First-principles data

YNbSe<sub>4</sub> [C2/c], +2% biaxial strain parallel to (010) by PET-MAD-S 1.6 (machine-learned potential) => lowest zone-center optical phonon frequency (negative if imaginary) 63.13 1/cm